Computed values

| crystal | space group | system | method | result |
|---|---|---|---|---|
| InGa4AlP6 | R3 | -2% biaxial strain in the (0001) plane | HSE06@PBE | computed smallest direct gap 2.382 eV |
| Sr2HfPbO6 | Pmm2 | - | DFT-PBEsol | formation energy -2.59 eV per atom |
| As2SeS2 | - | atomically thin sheet, both in-plane lattice constants changed by +2% | RPBE | electron effective mass 1.20 electron masses |
| γ-VH2 | Fm-3m | - | PET-OMat-S (machine-learned potential) | longitudinal speed of sound in a polycrystal 7.611 km/s; transverse speed of sound in a polycrystal 4.004 km/s; elastic Debye temperature 724.4 K |
| Ga2Al2SnO8 | C2/m | - | HSE06@PBE | computed band gap 4.80 eV |
| Si2GeO6 | C222 | (100)-plane biaxial strain: +1.5% | CHGNet 0.3.0 (machine-learned potential) | energy relative to the unstrained cell 2.808 meV/atom; mean in-plane stress, positive in tension 1.954 GPa |
| Ti2V2Si3Ge | Pmm2 | [001] axis strained uniaxially by +3% | DFT-PBEsol | longest distance from Ti to its first shell of neighbours 2.953 Å; mean transverse strain -1.237 % |
| IrCuAl4 | I422 | - | DFT-PBE | computed band gap 0.00 eV |